Calculated properties

We ran PBEsol on HSE06 geometries on the Fe_Ga–Cd_Ga complex in wurtzite gallium mononitride [P6_3mc] (charge -1, spin 5/2, about Cs symmetry, nucleus: Ga with 4 N at 1.94 to 1.95 Å, 3.17 Å from the atom with the most spin, mean of 2 alike, the higher in isotropic coupling's size of 2 such) and found that its e²qQ/h for ⁶⁹Ga is 1.75 MHz and its net unpaired spin inside the atomic Voronoi polyhedron is 0.012 electrons.

When the Li_i–Li_Ga complex in β-gallium sesquioxide (charge 0, spin 1/2, on the Ga site with 4 O at a mean 1.84 Å, about C1 symmetry, nucleus: Ga with 6 O at 1.93 to 2.06 Å, 2.0 Å from the atom with the most spin) is calculated with DD-PBE0 on HSE06 geometries (remark: a lower, rearranged state exists), the e²qQ/h for ⁶⁹Ga is 11.6 MHz and the net unpaired spin inside the atomic Voronoi polyhedron is -0.006 electrons.